Q: What does PBE0@PBE give for a sheet of ZrSe2 (+1.2% uniaxial strain along a shortest lattice vector)?
A: The computed minimum direct band gap is 2.704 eV.